crystal; theory; remark; result
PdGa5 contact to AlGaSb2(110); r2SCAN with HSE06 band edges; this method failed its lab check; "φBn 0.46 eV; φBp 0.39 eV"
film of NbN(100) (Fm-3m) on Si2CN4(100) (Aea2); r2SCAN+rVV10 with HSE06 band edges; this method failed a lab check: a barrier's change between two metals on one substrate; "φBn 3.07 eV; φBp 2.70 eV"
film of CoSi2(110) (Fm-3m) on GdAlO3(001) (Pnma); r2SCAN+rVV10 with HSE06 band edges; "this method failed a lab check: a barrier's change between two metals on one substrate; 4f levels left out"; "φBn 2.46 eV; φBp 4.38 eV"
film of ZrTe2(0001) (P-3m1) on CdS(111)A (F-43m); r2SCAN+rVV10 with HSE06 band edges; this method failed a lab check: a barrier's change between two metals on one substrate; "φBn 1.67 eV; φBp 0.44 eV"
Zr contact to InP(110); r2SCAN with HSE06 band edges; "this method failed a lab check: a barrier's change between two contacts on one III–V crystal; this method failed a lab check: a barrier's change between two nitrides or other such compounds on Si or Ge"; "φBn 0.30 eV; φBp 1.04 eV"
PdTe2/1L-MoSSe (S side down) contact; r2SCAN+rVV10 with HSE06 band edges; this method failed a lab check: a barrier's change between two contacts, against spectra; "φBn 0.501 eV; φBp 1.446 eV"
film of LuPd(110) (Pm-3m) on CaZn2P2(0001) (P-3m1); r2SCAN+rVV10 with HSE06 band edges; this method failed a lab check: a barrier's change between two metals on one substrate; "φBn 0.79 eV; φBp 0.70 eV"
PtSi contact to Si(110), with Sc segregation; r2SCAN with HSE06 band edges; this method failed its lab check; "φBn 0.39 eV; φBp 0.73 eV"
diamond-type C(001) covered by CuAu(101); r2SCAN+rVV10 with HSE06 band edges; -; φBn 4.43 eV
film of TmAu(110) (Pm-3m) on La2SiO5(100) (P2_1/c); r2SCAN+rVV10 with HSE06 band edges; "this method failed a lab check: a barrier's change between two metals on one substrate; 4f levels left out"; "φBn 1.61 eV; φBp 4.63 eV"
Mo2B on 3C-SiC(110); r2SCAN with HSE06 band edges; this method failed its lab check; "φBn 0.55 eV; φBp 1.67 eV"
Pm-3m HoRh(110) on Fm-3m KCl(100); r2SCAN+rVV10 with HSE06 band edges; "this method failed a lab check: a barrier's change between two metals on one substrate; 4f levels left out"; "φBn 1.03 eV; φBp 5.57 eV"